gaseous SiFBr2I, name: dibromofluoroiodosilane; PBE0-D3(BJ)//ωB97X-D3(BJ); vertical IP 9.91 eV; adiabatic ionisation energy 9.75 eV
gaseous GeEt3, name: triethylgermanium; B2GP-PLYP-D3(BJ)//ωB97X-D3(BJ) (remark: not checked against measurements); vertical IP 6.98 eV; adiabatic ionisation energy 6.03 eV; EA_v 0.55 eV; EA_ad 1.25 eV; E(neutral) − E(anion) at the anion's equilibrium geometry 1.76 eV
gaseous CoS2, name: cobalt disulfide; PBE0-D3(BJ)//ωB97X-D3(BJ) (remark: not checked against measurements; a ground state's spin is unsure); vertical IP 9.11 eV; IP_ad (cation rearranges during geometry optimization) 6.99 eV; EA_v 3.36 eV; EA_ad 3.44 eV; E(neutral) − E(anion) at the anion's equilibrium geometry 3.49 eV
gaseous AsHEt, name: ethylhydridoarsenic; B2GP-PLYP-D3(BJ)//ωB97X-D3(BJ) (remark: not checked against measurements); vertical IP 8.44 eV; EA_v 0.82 eV; EA_ad 0.93 eV; E(neutral) − E(anion) at the anion's equilibrium geometry 0.93 eV
gaseous CF3CH=CHF, name: (E)-1,3,3,3-tetrafluoropropene; ωB97M-V//ωB97X-D3(BJ); vertical IP 11.13 eV; adiabatic ionisation energy 10.68 eV
gaseous BiF2, name: bismuth difluoride; CCSD(T)//ωB97X-D3(BJ) (remark: not checked against measurements); vertical IP 8.70 eV; adiabatic ionisation energy 8.62 eV; EA_v 1.54 eV
gaseous VO(OiPr), name: isopropoxooxovanadium; r²SCAN-D4//ωB97X-D3(BJ) (remark: not checked against measurements); vertical IP 7.82 eV; adiabatic ionisation energy 7.11 eV; EA_v 1.32 eV; EA_ad 1.52 eV; E(neutral) − E(anion) at the anion's equilibrium geometry 1.48 eV
gaseous LiBr, name: lithium bromide; CCSD(T)//ωB97X-D3(BJ) (remark: not checked against measurements); vertical IP 9.23 eV; adiabatic ionisation energy 8.98 eV; EA_v 0.61 eV; EA_ad 0.66 eV; E(neutral) − E(anion) at the anion's equilibrium geometry 0.69 eV
gaseous MoCl(NCMe)2, name: bis(acetonitrile)chloromolybdenum; ωB97M-V//ωB97X-D3(BJ) (remark: not checked against measurements); vertical IP 6.02 eV; adiabatic ionisation energy 5.02 eV
gaseous RhCp(N2), name: (cyclopentadienyl)(dinitrogen)rhodium; ωB97M-V//ωB97X-D3(BJ) (remark: not checked against measurements; a ground state's spin is unsure); vertical IP 6.68 eV; adiabatic ionisation energy 6.42 eV; EA_v 0.79 eV; EA_ad 1.04 eV
gaseous SOF3, name: trifluorooxosulfur; r²SCAN-D4//ωB97X-D3(BJ) (remark: not checked against measurements); vertical IP 11.52 eV; adiabatic ionisation energy 8.89 eV; EA_v 2.31 eV; E(neutral) − E(anion) at the anion's equilibrium geometry 4.90 eV
gaseous Ti(OH), name: hydroxotitanium; CCSD(T)//ωB97X-D3(BJ) (remark: not checked against measurements; a ground state's spin is unsure); vertical IP 6.55 eV; adiabatic ionisation energy 6.48 eV; EA_v 0.86 eV; EA_ad 0.92 eV
gaseous AlMe(OMe), name: methoxo(methyl)aluminium; B2GP-PLYP-D3(BJ)//ωB97X-D3(BJ) (remark: not checked against measurements); vertical IP 7.24 eV; adiabatic ionisation energy 6.32 eV; EA_v 0.69 eV; EA_ad 1.00 eV; E(neutral) − E(anion) at the anion's equilibrium geometry 1.25 eV
gaseous Bi(SH), name: (sulfanyl)bismuth; B2GP-PLYP-D3(BJ)//ωB97X-D3(BJ) (remark: not checked against measurements); vertical IP 7.68 eV; adiabatic ionisation energy 7.71 eV; EA_v 1.26 eV; EA_ad 1.38 eV; E(neutral) − E(anion) at the anion's equilibrium geometry 1.37 eV
gaseous W(CO)2(N2), name: dicarbonyl(dinitrogen)tungsten; ωB97M-V//ωB97X-D3(BJ) (remark: not checked against measurements); vertical IP 7.47 eV; EA_v 1.52 eV; EA_ad 1.57 eV; E(neutral) − E(anion) at the anion's equilibrium geometry 1.63 eV
gaseous ZrCpBr3, name: tribromo(cyclopentadienyl)zirconium; r²SCAN-D4//ωB97X-D3(BJ) (remark: not checked against measurements); vertical IP 9.04 eV; adiabatic ionisation energy 8.88 eV; EA_v 0.83 eV; EA_ad 1.32 eV; E(neutral) − E(anion) at the anion's equilibrium geometry 1.54 eV